DFT results

ZnN₆ (C2); PET-OMat-S (machine-learned potential); bulk elastic modulus 15 GPa
GdNiAl(10-10) surface (P-62m), t_film = 11.8 Å; HISS; net magnetic moment μ 2.51 μ_B/atom
LiO2 (Pa-3); HISS; DOS near E_F (about ±0.4 eV) 0.945 states/eV per atom
BaCuBiTe₃ (P-1); r2SCAN; computed largest spacing between adjacent energy levels near the Fermi level 0.701 eV; computed ε(lowest unoccupied) − ε(highest occupied) 0.701 eV
InAt₃ (C2/m), freestanding sheet, N = 2 layers; rVV10; electron band mass 0.77 m_0
La₄Sn₂O (P2₁/m), Vac_O (q = 0), periodic cell with 28 atoms; r2SCAN; mean radial shift ⟨Δr⟩ of the defect's first neighbours (negative if inward) -0.043 Å; largest displacement of a host atom 0.175 Å
Hf4NbC2N3 (I4mm), (110) surface, 4.5 Å film; PBEsol; specific surface energy 1.85 J/m2
orthorhombic perovskite lanthanum yttrium oxide; rSCAN (remark: doubtful: it includes the strain energy of another functional's geometry); formation energy from the elements -3.84 eV atom⁻¹
Ta2W2S7Se (Cm), sheet, 1 layer; HISS (remark: doubtful); electron affinity 5.74 eV
WSi2C3 (P3m1), neutral H interstitial, 24-atom cell, from the pure elements; HSE06 (remark: doubtful: it includes the strain energy of another functional's geometry); defect formation enthalpy ΔH_f -0.03 eV
La2W2O9 (P-1), K substituting for W (5-fold site), 1 in 4; r2SCAN50 (remark: doubtful); computed largest spacing between adjacent energy levels near the Fermi level 5.202 eV
HfTi₅Rh₈In₂ (P2/m); PET-OMAD-S (machine-learned potential); formation energy from the elements -0.74 eV atom⁻¹